Calculated properties

formula & space group & case & functional & result & experimental value \\
\hline
Cu3Al intermetallic & P6_3/mmc & - & DFT (r2SCAN) & formation enthalpy -0.20 eV/atom & Cu3Al (phase not stated): formation enthalpy -16.8 kcal/mol, or -0.182 eV/atom (298 K) \\
InCuO (indium copper oxide) & Cmme & under 7.5 GPa & DFT (PBEsol) & cell volume per atom 14.2 Å^3/atom & - \\